## SrCaTa3NbSi8O28 (space group P1)
r2SCAN results
computed band-gap energy: 4.32 eV

## Pb4HfTi3O12 (space group I4mm)
HSE06 results
computed band-gap energy: 3.33 eV

## KNbTe2 (space group P-6m2)
HSE06 results
computed band-gap energy: 1.05 eV

## CuHgGaTe3 (space group Cm)
r2SCAN results
computed band-gap energy: 0.00 eV